Formula & Symmetry & Functional & Result & lab value \\
\hline
B2AsN & P-4m2 & GFN1-xTB (tight binding) & G$_{Hill}$ 168.2 GPa; Young's modulus E in the Hill approximation 401.6 GPa; alloy formation enthalpy from the F$\bar{4}$3m parent compounds BAs and BN 631.9 meV per atom; Poisson's ratio from the Hill-averaged bulk and shear moduli 0.194; speed of sound (longitudinal, polycrystalline) 9.609 km s⁻¹; isotropic aggregate V$_S$ 5.919 km s⁻¹ & - \\
Ni$_2$CdO$_4$ & I4$_1$/a, tetragonal & PET-OMat-S (machine-learned potential) & G$_{Hill}$ 38.96 GPa; Young's modulus E in the Hill approximation 106.1 GPa; elastic constant C$_{11}$ 192.2 GPa; elastic constant C$_{12}$ 81.76 GPa; elastic constant C$_{13}$ 114.8 GPa; elastic constant C$_{33}$ 149.4 GPa & - \\
Al$_2$PAs & C2, monoclinic & DFT-PBE & G$_{Hill}$ 43.36 GPa; Young's modulus E in the Hill approximation 109.0 GPa & - \\
Fe$_4$NiPd$_3$B$_8$ & Cm, monoclinic & MACE-MPA-0 (machine-learned potential) & G$_{Hill}$ 64.32 GPa; Young's modulus E in the Hill approximation 173.6 GPa; highest Γ-point phonon frequency of the simulation cell 641.0 1/cm; alloy formation enthalpy from the Pmn21 parent compounds FeNiB$_2$ and FePdB$_2$ 16.27 meV per atom & - \\
Ga$_2$PAs & C2, monoclinic & PET-OMAD-S (machine-learned potential) & G$_{Hill}$ 40.59 GPa; Young's modulus E in the Hill approximation 102.4 GPa; Poisson's ratio from the Hill-averaged bulk and shear moduli 0.261; speed of sound (longitudinal, polycrystalline) 5.133 km s⁻¹; isotropic aggregate V$_S$ 2.918 km s⁻¹; elastic Debye temperature θ$_D$ 348.1 K & - \\
Cs$_2$SnGeBrCl$_5$ & Pmmm, orthorhombic & PET-OMat-S (machine-learned potential) & G$_{Hill}$ 11.01 GPa; Young's modulus E in the Hill approximation 28.61 GPa; highest Γ-point phonon frequency of the simulation cell 220.3 1/cm & - \\
BaSr$_2$Sn$_3$O$_9$ & P$\bar{3}$m1, trigonal & rigid-ion Morse (force field) & G$_{Hill}$ 92.13 GPa; Young's modulus E in the Hill approximation 230.6 GPa; highest Γ-point phonon frequency of the simulation cell 828.9 1/cm & - \\
Hg$_2$Zn$_3$SeTe$_4$ & Imm2, orthorhombic & Stillinger-Weber (force field) & G$_{Hill}$ 18.22 GPa; Young's modulus E in the Hill approximation 48.72 GPa & - \\
ScAlO3 & R-3 & DFT (LDA) & G$_{Hill}$ 105.2 GPa; Young's modulus E in the Hill approximation 272.8 GPa; elastic constant C$_{11}$ 387.6 GPa; elastic constant C$_{12}$ 184.8 GPa; elastic constant C$_{13}$ 134.0 GPa; elastic constant C$_{33}$ 342.1 GPa & ScAlO3 (perovskite, Pnma): shear modulus 140 GPa (isotropic aggregate) \\
Y$_4$PN$_3$ & Pm$\bar{3}$m, cubic & DFT-PBE & G$_{Hill}$ 95.77 GPa; Young's modulus E in the Hill approximation 229.1 GPa; highest Γ-point phonon frequency of the simulation cell 401.2 1/cm; Poisson's ratio from the Hill-averaged bulk and shear moduli 0.196; speed of sound (longitudinal, polycrystalline) 6.941 km s⁻¹; isotropic aggregate V$_S$ 4.269 km s⁻¹ & - \\
ScSbSeTe$_2$ & R3m, rhombohedral & PET-OMat-S+D3(BJ) (machine-learned potential) & G$_{Hill}$ 20.80 GPa; Young's modulus E in the Hill approximation 52.34 GPa; elastic constant C$_{11}$ 73.83 GPa; elastic constant C$_{12}$ 21.17 GPa; elastic constant C$_{13}$ 20.71 GPa; elastic constant C$_{33}$ 55.09 GPa & - \\
BaPbSn2O6 & Fm-3m & DFT-PBEsol & G$_{Hill}$ 92.21 GPa; Young's modulus E in the Hill approximation 231.3 GPa; highest Γ-point phonon frequency of the simulation cell 763.4 1/cm & - \\
Ba4Hf2ZrPbO12 & I4/mmm & DFT-PBE & G$_{Hill}$ 85.07 GPa; Young's modulus E in the Hill approximation 212.3 GPa; highest Γ-point phonon frequency of the simulation cell 746.7 1/cm & - \\
Cd$_2$ZnHgTe$_4$ & Cm, monoclinic & DFT-r2SCAN & G$_{Hill}$ 15.98 GPa; Young's modulus E in the Hill approximation 42.57 GPa; highest Γ-point phonon frequency of the simulation cell 169.5 1/cm; alloy formation enthalpy from the Cm parent compounds CdHgTe$_2$ and CdZnTe$_2$ 4.942 meV per atom; Poisson's ratio from the Hill-averaged bulk and shear moduli 0.332; speed of sound (longitudinal, polycrystalline) 3.200 km s⁻¹ & - \\
CdHgZn$_2$S$_4$ & P3m1, trigonal & PET-OMAD-S (machine-learned potential) & G$_{Hill}$ 22.68 GPa; Young's modulus E in the Hill approximation 60.99 GPa; elastic constant C$_{11}$ 92.03 GPa; elastic constant C$_{12}$ 50.40 GPa; elastic constant C$_{13}$ 46.12 GPa; elastic constant C$_{33}$ 122.7 GPa & - \\
Cs$_2$IBr & P4/mmm, tetragonal & DFT-r2SCAN & G$_{Hill}$ 4.80 GPa; Young's modulus E in the Hill approximation 12.49 GPa; Poisson's ratio from the Hill-averaged bulk and shear moduli 0.301; speed of sound (longitudinal, polycrystalline) 2.165 km s⁻¹; isotropic aggregate V$_S$ 1.155 km s⁻¹; elastic Debye temperature θ$_D$ 101.3 K & - \\